Calculated properties

## rhombohedral Nb2Si3C3Sn2 (space group R3m)
LDA results
theoretical band gap: 0.00 eV

## Mo2Co2NiSi4 (space group P3m1), -3% biaxial strain in the (0001) plane
PET-MAD-S 1.6 (machine-learned potential) results
volume: 13.1 Å³/atom